First-principles data

According to r2SCAN, a neutral sulfur-site vacancy (V_{S}) in Cu2Th3S7 [#173] (S-rich) has an E_f of 4.0 eV.
According to HSE06, WB6O12 [R-3] has a theoretical energy band gap of 4.9 eV.
At the a fit to the RPA's screening (on r2SCAN's bands) level, ordered Na0.5Li0.5AlO2 [#10] shows an inverse screening length μ of 1.46 Å⁻¹.
According to r2SCAN, the (112) MgAg3 surface [#139] has a surface formation energy of 0.9 J/m2.
At the r2SCAN level, ScGaGe [#63] shows a magnetic moment per atom of 0.0 μB per atom.
According to r2SCAN, YZrAl [#139] has a magnetic moment per atom of 0.2 μB per atom.
At the r2SCAN level, an interstitial helium atom (He_{i}) in Zr9Ga2C6 [#162] shows a binding energy for single-He insertion of -0.98 eV, a partial atomic volume of a single added He atom of 4.2 Å3 and a change in total magnetic moment of the cell on adding one He atom of 0.00 μB.
According to r2SCAN+rVV10, ordered Ge0.0625Si0.9375C [#6] has a shear modulus of 199 GPa and an elastic modulus of 461 GPa.